Simulation summary

With GGA-PBEsol, we obtain for MgYScPd3 [I4/mmm] an incompressibility of 106 GPa. With WC, we obtain for a substitutional bismuth impurity at the tellurium site in SnZnAg<sub>2</sub>S<sub>3</sub>Te [P1] (1 out of 5) (remark: doubtful: it includes the strain energy of another functional's geometry) a ΔE<sub>sub</sub> of 0.84 eV. With r²SCAN, we obtain for neutral antisite tungsten on the aluminum sublattice (next to 8 Al, 2 Nb and 2 Ta) in Al<sub>9</sub>WNbTa [Fmm2] (36-atom supercell) an average nearest-neighbor outward relaxation at the defect site of -0.028 Å and a maximum atomic displacement in the host lattice of 0.103 Å. With BEEF-vdW, we obtain for Ni<sub>2</sub>Pd<sub>3</sub>Co<sub>11</sub> [Pm] a density of states within about 0.4 eV of the Fermi energy of 0.992 states/eV per atom, a spin polarization near the Fermi level of -70.23 % and a highest spin moment of any atom of 1.850 Bohr magnetons. With HSE12s, we obtain for a substitutional gold impurity at the magnesium site in Ag<sub>5</sub>MgCa [I-4m2] (1 out of 4) a density of states within about 0.4 eV of the Fermi energy of 0.296 states/eV per atom. Calculations on a 2D sheet of Sb<sub>2</sub>STe<sub>2</sub> [P2/m] (2-layer) with r²SCAN+D3(BJ) yield an electron affinity χ of 4.66 eV. Calculations on a substitutional cadmium impurity at the aluminum site in AlZn<sub>2</sub>Te<sub>4</sub> [P-42m] (1 out of 4) with r²SCAN yield a lattice parameter a of 6.068 Å, a c lattice constant of 5.819 Å, a mean distance between the dopant and its 4 nearest neighbours of 2.796 Å and a ΔV<sub>atom</sub>/V<sub>atom</sub> of 0.766 %. With AM05, we obtain for Al<sub>4</sub>PtRu(11-20) surface [R-3m] (8.3 Å thick layer) a theoretical E<sub>gap</sub> of 0.00 eV. Calculations on a (100) surface slab of IrPTe (roughly 10 angstroms thick, using the ordered phase's crystallographic axes, outermost tellurium atoms replaced by selenium) with optB86b-vdW yield a density of states within about 0.2 eV of the Fermi energy of 0.459 states/eV per atom. With MS-PBEl, we obtain for a substitutional bismuth impurity at the germanium site in CaB<sub>2</sub>GeO<sub>6</sub> [R-3] (1 out of 4) a total magnetic moment per cell of 1 Bohr magnetons and a highest spin moment of any atom of 0.224 Bohr magnetons. Calculations on Pt<sub>4</sub>Ti<sub>3</sub>Si<sub>4</sub> [C2/m] with r²SCAN yield a density of states within about 0.4 eV of the Fermi energy of 0.472 states/eV per atom. With GGA-PBEsol, we obtain for AlSr(10-10) surface [P6<sub>3</sub>/mmc] (11.6 Å thick layer) an average nearest-neighbor distance of 2.946 Å, a geometric slab thickness excluding atomic radii of 10.23 Å and a min. internuclear distance of 2.474 Å. Calculations on InCsBr<sub>3</sub>(10-10) surface [R-3] (7.0 Å thick layer) with DFT-LDA (remark: doubtful: it includes the strain energy of another functional's geometry) yield a γ<sub>surf</sub> of 0.28 J m⁻². Calculations on neutral antisite iron on the cobalt sublattice (14-fold site) in Co<sub>5</sub>FeGe<sub>3</sub> [P6<sub>3</sub>/mcm] (36-atom supercell) with r²SCAN yield a density of states within about 0.4 eV of the Fermi energy of 0.425 states/eV per atom, a spin polarization near the Fermi level of -17.96 %, a total magnetic moment per cell of 36.63 Bohr magnetons and a highest spin moment of any atom of 3.082 Bohr magnetons. With PET-OMat-S (machine-learned potential), we obtain for a substitutional carbon impurity at the nitrogen site (next to 2 Ga and 4 Sc) in GaInSc<sub>2</sub>N<sub>4</sub> [Pmmm] (1 out of 16) a ΔE<sub>sub</sub> of 3.41 eV. Calculations on a substitutional zinc impurity at the aluminum site in AlCu<sub>4</sub>Y<sub>2</sub>Ge<sub>3</sub> [P-4m2] (1 out of 4) with r²SCAN yield a density of states within about 0.4 eV of the Fermi energy of 0.315 states/eV per atom.